Simulation summary

With HSE06, we obtain for Pb4CdS3Se2 (R3m) a unit-cell parameter a of 4.206 Å, a c-axis length of 51.50 Å, a mass per unit volume of 7.546 g/cm3, a mean NN distance of 2.938 Å and a shortest interatomic contact of 2.806 Å.

With r²SCAN, we obtain for In2Ga2AlN5 (C2) a unit-cell parameter a of 10.34 Å, a lattice parameter b of 4.685 Å, a c-axis length of 7.328 Å, a mass per unit volume of 6.087 g/cm3, a mean NN distance of 1.963 Å and a lattice angle β of the conventional cell of 134.2 deg.

With r²SCAN, we obtain for Co on the Fe site (Co_Fe) (site 1 of 2) in Fe₆AlGe (iron aluminum germanide) (P6̄m2) (1 in 18) a unit-cell parameter a of 5.172 Å, a c-axis length of 4.221 Å, a doped-site bond distance d_avg, averaged over the 12 nearest neighbours of 2.569 Å and a change in cell volume per atom of -0.352 %.

With r²SCAN, we obtain for Mo on the Ti site (Mo_Ti) (site 1 of 6) in Ti₂CN (P3m1) (1 in 24) a unit-cell parameter a of 3.027 Å, a c-axis length of 14.84 Å, a doped-site bond distance d_avg, averaged over the 6 nearest neighbours of 2.163 Å and a change in cell volume per atom of 0.166 %.

With PBEsol, we obtain for Pd on the Co site (Pd_Co) (site 2 of 2) in intermetallic FeCo₃Al₄ (P4/mmm) (1 in 12) a unit-cell parameter a of 2.840 Å, a c-axis length of 11.38 Å, a doped-site bond distance d_avg, averaged over the 8 nearest neighbours of 2.536 Å and a change in cell volume per atom of 1.515 %.

Calculations on Mg on the W site (Mg_W) in intermetallic WRh₃ (P6₃/mmc) (1 in 6) with r²SCAN yield a unit-cell parameter a of 5.455 Å, a c-axis length of 4.362 Å, a doped-site bond distance d_avg, averaged over the 12 nearest neighbours of 2.741 Å and a change in cell volume per atom of 0.105 %.

With r²SCAN, we obtain for O on the N site (O_N) (next to 5 Al and 1 Ga) in Ga₂Al₅N₇ (gallium aluminum nitride) (C2/m) (7.14% O) a unit-cell parameter a of 9.215 Å, a lattice parameter b of 4.093 Å, a c-axis length of 6.570 Å, a doped-site bond distance d_avg, averaged over the 6 nearest neighbours of 2.129 Å and a change in cell volume per atom of 2.176 %.

With r²SCAN+D3(BJ), we obtain for Se on the S site (Se_S) in palladium phosphide sulfide (Pbcn) (1 in 16) a unit-cell parameter a of 13.38 Å, a lattice parameter b of 5.688 Å, a c-axis length of 5.704 Å, a doped-site bond distance d_avg, averaged over the 3 nearest neighbours of 2.378 Å and a change in cell volume per atom of 0.555 %.

With r²SCAN, we obtain for intermetallic LaNiAl (P2₁/c) a unit-cell parameter a of 5.956 Å, a lattice parameter b of 6.453 Å and a c-axis length of 8.182 Å.

Calculations on intermetallic PdIn₆ (P4/mmm) with r²SCAN yield a unit-cell parameter a of 4.532 Å and a c-axis length of 8.367 Å.

Calculations on Ta substituting for V in VIr6Rh (P4/mmm) (1 in 4) with r²SCAN yield a unit-cell parameter a of 3.832 Å, a c-axis length of 7.677 Å, a doped-site bond distance d_avg, averaged over the 12 nearest neighbours of 2.725 Å and a change in cell volume per atom of 0.999 %.

Calculations on Ni6TiGe4 (P-6m2) with r²SCAN yield a unit-cell parameter a of 6.755 Å, a c-axis length of 3.548 Å, a mass per unit volume of 8.179 g/cm3, a mean NN distance of 2.348 Å and a mean Ge–neighbor distance (6 nearest neighbors) of 2.364 Å.

Calculations on Nb on the vanadium site (Nb_V) in VZrO₄F (C2/m) (1 in 4) with HSE06 yield a unit-cell parameter a of 9.090 Å, a lattice parameter b of 6.794 Å, a c-axis length of 6.574 Å, a doped-site bond distance d_avg, averaged over the 4 nearest neighbours of 1.821 Å and a change in cell volume per atom of 2.587 %.

With r²SCAN, we obtain for Ca₂Cu₄ZnSi₃ (calcium copper zinc silicide) (P4̄m2) a unit-cell parameter a of 4.063 Å and a c-axis length of 9.859 Å.

Calculations on ordered InAs₀.₅Sb₀.₅ (C2/m) with r²SCAN yield a unit-cell parameter a of 13.90 Å, a lattice parameter b of 4.107 Å, a c-axis length of 7.321 Å, a mass per unit volume of 6.907 g/cm3, a mean NN distance of 2.875 Å and a lattice angle β of the conventional cell of 101.3 deg.

With r²SCAN, we obtain for Rb₄HCl₃ (Cmmm) a unit-cell parameter a of 9.213 Å, a lattice parameter b of 13.01 Å and a c-axis length of 4.601 Å.

With PBEsol, we obtain for Se on the Mg site (Se_Mg) in NiAs-type magnesium telluride (1 in 24) a unit-cell parameter a of 4.173 Å, a c-axis length of 6.854 Å, a doped-site bond distance d_avg, averaged over the 6 nearest neighbours of 2.999 Å and a change in cell volume per atom of 0.830 %.

Calculations on As on the Sn site (As_Sn) in Ti₂SnN (titanium tin nitride) (P6₃/mmc) (1 in 8) with r²SCAN yield a unit-cell parameter a of 3.155 Å, a c-axis length of 13.26 Å, a doped-site bond distance d_avg, averaged over the 12 nearest neighbours of 3.003 Å and a change in cell volume per atom of -1.248 %.

With r²SCAN, we obtain for B2 RhGa (Pm-3m) a unit-cell parameter a of 3.005 Å, a mass per unit volume of 10.56 g/cm3, a mean NN distance of 2.603 Å and a shortest interatomic contact of 2.603 Å. Measurements on it find a = 3.01 Å (CsCl type).

With r²SCAN, we obtain for Ti substituting for Cr in CrCuAl2 (P4/mmm) (1 in 8) a unit-cell parameter a of 3.919 Å, a c-axis length of 3.563 Å, a doped-site bond distance d_avg, averaged over the 12 nearest neighbours of 2.719 Å and a change in cell volume per atom of 2.025 %.

With r²SCAN, we obtain for intermetallic Cu₃Sn (P6₃/mmc) a unit-cell parameter a of 5.522 Å and a c-axis length of 4.255 Å.

With r²SCAN, we obtain for TaRuRhGe (tantalum ruthenium rhodium germanide) (I4̄m2) a unit-cell parameter a of 4.010 Å, a c-axis length of 7.310 Å, a mass per unit volume of 12.93 g/cm3, a mean NN distance of 2.713 Å and a shortest interatomic contact of 2.713 Å.

Calculations on Co₂Hf₃Si₄ (cobalt hafnium silicide) (C2/m) with r²SCAN yield a unit-cell parameter a of 9.821 Å, a lattice parameter b of 3.853 Å and a c-axis length of 7.425 Å.

With r²SCAN, we obtain for Ru on the Rh site (Ru_Rh) (next to 8 Mg and 4 Rh) in intermetallic Mg₂WRh₃ (P4/mmm) (1 in 12) a unit-cell parameter a of 2.919 Å, a c-axis length of 10.37 Å, a doped-site bond distance d_avg, averaged over the 12 nearest neighbours of 2.752 Å and a change in cell volume per atom of 0.259 %.